First-principles data

formula & symmetry & system & functional & H interstitial migration energy Em (machine learning interatomic potential) [eV] & Em (H_i, 3D, MLIP) [eV] \\
\hline
SmScMg2 & Fm-3m & ion: H, by: interstitial & the learned potential PET-OMat (on structures that it relaxed and DFT didn't) & 0.19 & 0.19 \\